First-principles data

Formula	Symmetry	Theory	Remark	Result
KNa2YSi6O15	Imma	r2SCAN	-	upper limit of the phonon spectrum 1179 cm^-1; highest LO phonon frequency at Γ 1176 cm^-1; ⟨ω_ph⟩ 478 cm^-1; Debye temperature from the mean phonon frequency 918 K; maximum phonon gap width Δω_max 105 cm^-1; zero-point energy correction 89.0 meV/atom
cubic lithium bismuthide	-	r2SCAN	-	upper limit of the phonon spectrum 402 cm^-1; highest LO phonon frequency at Γ 317 cm^-1; ⟨ω_ph⟩ 215 cm^-1; Debye temperature from the mean phonon frequency 412 K; maximum phonon gap width Δω_max 51 cm^-1; zero-point energy correction 39.9 meV/atom
B82-Zr2Al	P63/mmc	r2SCAN	-	upper limit of the phonon spectrum 304 cm^-1; ⟨ω_ph⟩ 182 cm^-1; Debye temperature from the mean phonon frequency 349 K; maximum phonon gap width Δω_max 54 cm^-1; zero-point energy correction 33.9 meV/atom; c_v at 298 K 0.332 kJ/(kg K)
Ca2 Cu1 F8 Sr1	P-1	r2SCAN	-	upper limit of the phonon spectrum 552 cm^-1; highest LO phonon frequency at Γ 552 cm^-1; ⟨ω_ph⟩ 247 cm^-1; Debye temperature from the mean phonon frequency 474 K; maximum phonon gap width Δω_max 21 cm^-1; zero-point energy correction 45.9 meV/atom
As1 Na1 O5 Ti1	P21/c	r2SCAN	-	upper limit of the phonon spectrum 956 cm^-1; ⟨ω_ph⟩ 388 cm^-1; Debye temperature from the mean phonon frequency 744 K; maximum phonon gap width Δω_max 65 cm^-1; zero-point energy correction 72.1 meV/atom; c_v at 298 K 0.653 kJ/(kg K)
monoclinic strontium metaniobate	-	r2SCAN	-	upper limit of the phonon spectrum 889 cm^-1; ⟨ω_ph⟩ 358 cm^-1; Debye temperature from the mean phonon frequency 688 K; maximum phonon gap width Δω_max 42 cm^-1; zero-point energy correction 66.7 meV/atom; c_v at 298 K 0.465 kJ/(kg K)
Ag3 Cl8 Sn1	C222	r2SCAN+rVV10	may be too low, without LO-TO splitting	upper limit of the phonon spectrum 315 cm^-1
Rb2MnF6	P63mc	r2SCAN+U	-	upper limit of the phonon spectrum 667 cm^-1; ⟨ω_ph⟩ 261 cm^-1; Debye temperature from the mean phonon frequency 501 K; maximum phonon gap width Δω_max 154 cm^-1; zero-point energy correction 48.6 meV/atom; c_v at 298 K 0.557 kJ/(kg K)
B2 Na4 O5	C2/c	r2SCAN	-	upper limit of the phonon spectrum 1462 cm^-1; highest LO phonon frequency at Γ 1447 cm^-1; ⟨ω_ph⟩ 450 cm^-1; Debye temperature from the mean phonon frequency 863 K; maximum phonon gap width Δω_max 128 cm^-1; zero-point energy correction 83.7 meV/atom
LuOBr	P4/nmm	r2SCAN+rVV10	-	upper limit of the phonon spectrum 653 cm^-1; highest LO phonon frequency at Γ 599 cm^-1; ⟨ω_ph⟩ 238 cm^-1; Debye temperature from the mean phonon frequency 457 K; maximum phonon gap width Δω_max 169 cm^-1; zero-point energy correction 44.3 meV/atom
CoGeTe3	R-3	r2SCAN+rVV10	-	upper limit of the phonon spectrum 277 cm^-1; ⟨ω_ph⟩ 150 cm^-1; Debye temperature from the mean phonon frequency 288 K; maximum phonon gap width Δω_max 67 cm^-1; zero-point energy correction 27.9 meV/atom; c_v at 298 K 0.230 kJ/(kg K)
Ga2 Mn2 Se5	P-3m1	r2SCAN+rVV10	may be too low, without LO-TO splitting	upper limit of the phonon spectrum 318 cm^-1
Bi2S3 (bismuth(III) sulfide)	R-3c	r2SCAN+rVV10	-	upper limit of the phonon spectrum 296 cm^-1; ⟨ω_ph⟩ 140 cm^-1; Debye temperature from the mean phonon frequency 268 K; maximum phonon gap width Δω_max 0 cm^-1; zero-point energy correction 26.0 meV/atom; c_v at 298 K 0.231 kJ/(kg K)
Cs2 Hf1 S3	Cmcm	r2SCAN+rVV10	-	upper limit of the phonon spectrum 410 cm^-1; highest LO phonon frequency at Γ 410 cm^-1; ⟨ω_ph⟩ 150 cm^-1; Debye temperature from the mean phonon frequency 288 K; maximum phonon gap width Δω_max 28 cm^-1; zero-point energy correction 27.9 meV/atom
Li3TaO4	C2/m	r2SCAN	-	upper limit of the phonon spectrum 827 cm^-1; highest LO phonon frequency at Γ 826 cm^-1; ⟨ω_ph⟩ 378 cm^-1; Debye temperature from the mean phonon frequency 725 K; maximum phonon gap width Δω_max 0 cm^-1; zero-point energy correction 70.2 meV/atom
Ba2 O6 Sc2 Sr1	I4/mmm	r2SCAN	-	upper limit of the phonon spectrum 681 cm^-1; highest LO phonon frequency at Γ 662 cm^-1; ⟨ω_ph⟩ 276 cm^-1; Debye temperature from the mean phonon frequency 530 K; maximum phonon gap width Δω_max 0 cm^-1; zero-point energy correction 51.3 meV/atom
RuB (ruthenium monoboride)	P-6m2	r2SCAN	-	upper limit of the phonon spectrum 718 cm^-1; ⟨ω_ph⟩ 390 cm^-1; Debye temperature from the mean phonon frequency 748 K; maximum phonon gap width Δω_max 114 cm^-1; zero-point energy correction 72.5 meV/atom; c_v at 298 K 0.329 kJ/(kg K)
Ag2 S1 Te2	C2/m	r2SCAN+rVV10	-	upper limit of the phonon spectrum 311 cm^-1; ⟨ω_ph⟩ 112 cm^-1; Debye temperature from the mean phonon frequency 216 K; maximum phonon gap width Δω_max 46 cm^-1; zero-point energy correction 20.9 meV/atom; c_v at 298 K 0.239 kJ/(kg K)
Ba1 Co1 O6 Te1	C2	r2SCAN+U	-	upper limit of the phonon spectrum 716 cm^-1; highest LO phonon frequency at Γ 713 cm^-1; ⟨ω_ph⟩ 379 cm^-1; Debye temperature from the mean phonon frequency 727 K; maximum phonon gap width Δω_max 41 cm^-1; zero-point energy correction 70.5 meV/atom
Bi4 Ir2 O11	P-1	r2SCAN	may be too low, without LO-TO splitting	upper limit of the phonon spectrum 819 cm^-1
Bi1 Ir1 O6 Y1	P-31c	r2SCAN	has imaginary modes; may be too low, without LO-TO splitting	upper limit of the phonon spectrum 665 cm^-1
stannite-type CZTSe	-	r2SCAN	may be too low, without LO-TO splitting	upper limit of the phonon spectrum 243 cm^-1
Tl3BS3	P21/m	r2SCAN	-	upper limit of the phonon spectrum 837 cm^-1; highest LO phonon frequency at Γ 837 cm^-1; ⟨ω_ph⟩ 193 cm^-1; Debye temperature from the mean phonon frequency 370 K; maximum phonon gap width Δω_max 366 cm^-1; zero-point energy correction 35.8 meV/atom
Cl6 K1 Mg1 Mn1	C2/c	r2SCAN+U+rVV10	-	upper limit of the phonon spectrum 376 cm^-1; ⟨ω_ph⟩ 171 cm^-1; Debye temperature from the mean phonon frequency 329 K; maximum phonon gap width Δω_max 9 cm^-1; zero-point energy correction 31.9 meV/atom; c_v at 298 K 0.632 kJ/(kg K)